Task: estimate the r2SCAN+rVV10 result for Pd3Te2 (#63).
Answer: mean atomic volume 20 Å^3/atom

Task: estimate the r2SCAN+rVV10 result for Al2Ge2O7(11-1) covered by Au(111) (remark: this method failed a lab check: work of separation).
Answer: interfacial work of separation 0.529 J/m^2